tetragonal GaHfSbO<sub>6</sub> [P4<sub>2</sub>nm, No. 102] by r2SCAN meta-GGA -> nearest neighbours (Sb–O) 1.98 Å, nearest neighbours (Ga–O) 1.99 Å, nearest neighbours (Hf–O) 2.06 Å
EuBi2O4Cl [P4/mmm] by r2SCAN meta-GGA -> nearest neighbours (Bi–O) 2.23 Å, nearest neighbours (Eu–O) 2.41 Å, nearest neighbours (Bi–Cl) 3.40 Å